{"compound": "Ag₅Mn₂Sb", "space_group": "I4/mmm", "system": "using the Pd₅Mn₂Sb cell parameters", "method": "DFT-HSE06", "N(E) within ~0.2 eV of E_F [states/eV per atom]": 0.312, "highest spin moment of any atom [μB]": 4.422}
{"compound": "Ni3Au2CuSn2", "space_group": "Pm", "system": "+2.4% uniaxial strain along [100], other dimensions held", "method": "DFT-r2SCAN", "N(E) within ~0.2 eV of E_F [states/eV per atom]": 0.544, "strain-induced change in total energy [meV per atom]": 4.689, "uniaxial tensile stress (negative in compression) [GPa]": 3.900}
{"compound": "MoSi₄Ta₂Ti", "space_group": "Pmm2", "system": "uniaxially strained by -0.5% along [010]", "method": "DFT-HSE06", "N(E) within ~0.2 eV of E_F [states/eV per atom]": 0.315, "strain-induced change in total energy [meV per atom]": 0.341, "uniaxial tensile stress (negative in compression) [GPa]": -1.263}
{"compound": "MgS₂Ti₆", "space_group": "P6̄2m", "method": "MS2", "N(E) within ~0.2 eV of E_F [states/eV per atom]": 0.468}
{"compound": "CCrGaMo", "space_group": "P3̄m1", "method": "DFT (LDA)", "N(E) within ~0.2 eV of E_F [states/eV per atom]": 0.782}
{"compound": "Ir₄MgSc", "space_group": "F4̄3m", "system": "under uniaxial strain of +1% in the [111] direction, other dimensions fixed", "method": "DFT-PBEsol", "N(E) within ~0.2 eV of E_F [states/eV per atom]": 0.899, "strain-induced change in total energy [meV per atom]": 1.881, "uniaxial tensile stress (negative in compression) [GPa]": 3.656}
{"compound": "Ag₂Al₄CuIr", "space_group": "P3m1", "system": "biaxial ε_∥ = +0.5%, (0001) plane", "method": "DFT-HSE06", "N(E) within ~0.2 eV of E_F [states/eV per atom]": 0.186}
{"compound": "SrVFeP2", "space_group": "I-4m2", "method": "DFT-HSE06", "remark": "doubtful", "N(E) within ~0.2 eV of E_F [states/eV per atom]": 0.091, "spin polarization near the Fermi level [%]": -90.95, "highest spin moment of any atom [μB]": 3.023}